CaLaRu2Sn2 in P4mm by PBEsol -> lowest zone-centre optic mode frequency (negative when imaginary) 79.09 cm^-1
SnGe₂ in No. 58 by PET-OMat-S (machine-learned potential) (remark: doubtful: it relaxed to a cell whose proportions differ from the given one's by over 8%) -> lowest zone-centre optic mode frequency (negative when imaginary) 19.88 cm^-1
BaPdZn₂ in No. 166, +3.6% biaxial strain in (0001), no Poisson relaxation by r²SCAN -> lowest zone-centre optic mode frequency (negative when imaginary) 44.05 cm^-1
AlCoCuNi in No. 47 by HSE06 (remark: doubtful) -> lowest zone-centre optic mode frequency (negative when imaginary) 128.4 cm^-1